Simulation summary

Fe2RhPt3 [Cmmm] | r2SCAN | log moment slope with log volume 0.60 | hydrostatic bulk modulus 230 GPa
Ti4Fe3Co [Pmmm] | r2SCAN | mean interband ε2 from 800 to 2500 nm 23
HfTi2Ni2Pd2As4 [Pm] | r2SCAN | states at Fermi level with spin-orbit coupling 0.16 per eV per atom
Ba2CuAu [Pmc21] | r2SCAN | unscreened plasma energy of free electrons 2.44 eV | least unscreened plasma energy over polarisations 2.27 eV | lowest plasmon 7.62 eV | plasmonic quality −ε1/ε2 at 633 nm 0.47 | sunlight absorbed by an opaque piece 43 % | daylight through a 10 nm film 42 %